Calculated properties

Mg4RbP3 (space group P4/mmm, #123) by r2SCAN+rVV10 -> cell volume per atom 23.9 Å³ per atom